{"formula": "CaF2-type nickel disilicide (110)/monoclinic lanthanum disilicate (011)", "xc": "r2SCAN+rVV10", "remark": "this method failed a lab check: work of separation", "ideal work of separation [J/m^2]": 0.652}
{"formula": "tetragonal molybdenum disilicide (001)/rhombohedral AgScO2 (01-12)", "xc": "r2SCAN+rVV10", "remark": "this method failed a lab check: work of separation", "ideal work of separation [J/m^2]": 1.99}
{"formula": "M-fergusonite praseodymium niobate (110)/scheelite-type CaZnF4 (101)", "xc": "r2SCAN+rVV10", "ideal work of separation [J/m^2]": 2.19, "shortest nearest-neighbour distance across the interface [angstrom]": 2.37, "interface dipole (ID) [eV]": -0.480}
{"formula": "trigonal lanthanum oxide (0001)/cubic germanium (111)", "xc": "r2SCAN+rVV10", "ideal work of separation [J/m^2]": 0.347, "shortest nearest-neighbour distance across the interface [angstrom]": 1.90, "interface dipole (ID) [eV]": -2.73}